DFT results

formula; symmetry; method; result
MnFe2Co; I4/mmm, no. 139; r2SCAN; compression modulus 151 GPa
MgSeO3; Pnma, no. 62; diffusion Monte Carlo on cohesion (with LDA's fixed nodes, against r²SCAN); cohesive energy correction ΔE_coh from diffusion quantum Monte Carlo -0.10 eV per atom